formula  symmetry  system  functional  volume per atom [Å³/atom]
Mn<sub>3</sub>Si<sub>2</sub>Se<sub>6</sub>  P-31c, trigonal  -  r²SCAN+rVV10  22.0
Sc2Cr2O7  C2/m  -  r²SCAN+U  12.5
Ba<sub>3</sub>CrN<sub>3</sub>  P6<sub>3</sub>/m, hexagonal  -  DFT (r2SCAN)  23.4
BaLa<sub>8</sub>CoSi<sub>6</sub>O<sub>26</sub>  P3, trigonal  -  DFT (r2SCAN)  13.8
MnRhBi<sub>3</sub>  Cmmm, orthorhombic  -  DFT (r2SCAN)  25.9
Sr<sub>7</sub>Hf(BO<sub>3</sub>)<sub>6</sub>  R-3, rhombohedral  spin-restricted  DFT (r2SCAN)  13.3
Ba<sub>4</sub>N<sub>2</sub>HBr  R-3m, rhombohedral  -  DFT (r2SCAN)  26.6
Rh<sub>2</sub>ZrGa  I4/mmm, tetragonal  -  DFT (r2SCAN)  15.5
ScMo2O6  P42/mnm  no spin  DFT (r2SCAN)  11.3
LaPtSi2  Cmcm  -  DFT (r2SCAN)  19.7
Li2MgSiS4  Pmn21  -  hybrid DFT (HSE06)  20.2
Rh2InSi  Pmmn  -  DFT (r2SCAN)  16.4